DFT results

With r²SCAN, we obtain for ordered Mg0.5Zn0.5AgGa (space group P2_1/m) an Ag-4d N(EF) per eV per Ag atom of 0.035, a Zn-3d N(EF) per eV per Zn atom of 0.008, a Ga-4s N(EF) per eV per Ga atom of 0.053 and a Ga-4p N(EF) per eV per Ga atom of 0.34.
With r²SCAN, we obtain for the Y-Fe-Al compound Y2Fe3Al14 (space group P6_3/mmc) an Y-4d N(EF) per eV per Y atom of 0.47, a Fe-3d N(EF) per eV per Fe atom of 0.82 and an Al-3p N(EF) per eV per Al atom of 0.21.
With r2SCAN+rVV10, we obtain for Ca4InN (space group Cmcm) a Ca-3d N(EF) per eV per Ca atom of 0.28, an In-5s N(EF) per eV per In atom of 0.008, an In-5p N(EF) per eV per In atom of 0.70 and a N-2p N(EF) per eV per N atom of 0.028.
With r²SCAN, we obtain for the Ba-Ru-Ga compound BaRu2Ga9 (space group P6/mmm) a Ba-5d N(EF) per eV per Ba atom of 0.15, a Ru-4d N(EF) per eV per Ru atom of 0.53, a Ga-4s N(EF) per eV per Ga atom of 0.025 and a Ga-4p N(EF) per eV per Ga atom of 0.28.
Calculations on ThFe5 (space group P6/mmm) with r²SCAN yield a Th-6d N(EF) per eV per Th atom of 0.42, a Th-5f N(EF) per eV per Th atom of 0.18 and a Fe-3d N(EF) per eV per Fe atom of 0.54.
Calculations on cubic BaPbO3 (space group Pm-3m) with r²SCAN yield a Ba-5d N(EF) per eV per Ba atom of 0.001, a Pb-6s N(EF) per eV per Pb atom of 0.009, a Pb-6p N(EF) per eV per Pb atom of 0.002 and an O-2p N(EF) per eV per O atom of 0.15.
With r²SCAN, we obtain for the Pd-In-Bi compound Pd12InBi3 (space group P4/mmm) a Pd-4d N(EF) per eV per Pd atom of 0.35, an In-5s N(EF) per eV per In atom of 0.043, an In-5p N(EF) per eV per In atom of 0.17, a Bi-6s N(EF) per eV per Bi atom of 0.039 and a Bi-6p N(EF) per eV per Bi atom of 0.71.
Calculations on the Co-Ga compound Co3Ga (space group Pmmn) with r²SCAN yield a Co-3d N(EF) per eV per Co atom of 0.77, a Ga-4s N(EF) per eV per Ga atom of 0.052 and a Ga-4p N(EF) per eV per Ga atom of 0.23.